crystal, space group, case, functional, remark, result
Hg2TeSe, P3m1, -, PBEsol, -, theoretical density 7.930 g cm⁻³; mean NN distance 2.704 Å; a-axis length 4.477 Å; lattice parameter c 7.333 Å; average nearest-neighbor distance around Te (CN = 4) 2.795 Å
AgPt, P3m1, "(2,2) superlattice", PET-MAD-S 1.6 (machine-learned potential), -, mean atomic volume 16.2 A^3/atom
Au2CuPdIn3Sn, Pmm2, "(1,1) superlattice", PBEsol, doubtful: it includes the strain energy of another functional's geometry, formation energy per atom -0.22 eV per atom
BaNiPdAs2, P21/m, "(1,1) superlattice", r2SCAN, doubtful: it includes the strain energy of another functional's geometry, formation energy per atom -0.75 eV per atom